First-principles data

| Formula | Case | Theory | Remark | net growth per cycle (GPC) of Nb at 200 °C [atoms/nm²] | net growth per cycle (GPC) of Si at 200 °C [atoms/nm²] |
|---|---|---|---|---|---|
| thermal ALD of NbSi2 on Si-terminated NbSi2(10-12) from NbH3Cp2, then SiH3N(CH3)2 | doses: 10 Pa for 2 s then 100 Pa for 10 s, with 5 s purges | a mean-field microkinetic model on optB88-vdW//rev-vdW-DF2 (worse than guessing on published processes) | this model missed its lab check; the model has no sink for the precursor's carbon, so any that stays limits growth; saturation is unsure, as dense layers rebuild the surface; no growth of NbSi2, with solid SiC favoured; that may be false, as this functional puts deposition too far uphill; not yet steady | 0.00 | 0.00 |